anatase TiO2 with 3 Ta for Ti and 1 Li for Ti in 16 formula units, lowest arrangement found, stress-free, space group Pmm2, the ideal anatase cell's axes a ≤ b / PBEsol on r²SCAN+rVV10 geometries (remark: not checked against measurements) / ⟨Z*_aa⟩ of Li: 1.27 e / mean Born effective charge Z*_bb of Li: 1.31 e / average dynamical effective charge of lithium in the c direction: 1.24 e / ⟨Z*_aa⟩ of O: -3.13 e / mean Born effective charge Z*_bb of O: -3.11 e / average dynamical effective charge of oxygen in the c direction: -2.72 e
SiF₃N(CH₃)₂ surface species on a Mo₅Si₃(110) slab with silicon termination / rev-vdW-DF2 / change in zero-point energy upon adsorption: 0.01 eV / net adsorbate charge (Bader partitioning of the electron density): -0.07 e / ΔΦ upon adsorption (1 adsorbate per 1.01 nm²): -0.04 eV / highest adsorbate normal-mode frequency (harmonic approximation): 3019 cm⁻¹